Simulation summary

Q: What does TASK on r²SCAN geometries give for V-doped InGaZnO4 (R3m, 11.1% of Ga sites substituted, 1.4×10²¹ cm⁻³) (Ga/Zn layer-ordered crystal, periodic neutral dopants on Cs sites, pristine r2SCAN cell, no SOC) (remark: not checked against measurements; another form is close in energy, and other methods may prefer it)?
A: The mean energy of the lowest majority-spin V d level in the conduction band above the valence band edge is 3.49 eV, the bottom of the lowest-lying majority-spin vanadium d band in the conduction band above the valence-band edge is 3.29 eV, the maximum energy of the lowest majority-spin V d-like conduction-band resonance above E_VBM is 3.70 eV, the electron filling of the lowest-lying majority-spin vanadium d level within the conduction band is 0.0 % and the V character of the lowest majority spin V d-derived conduction-band level is 75 %.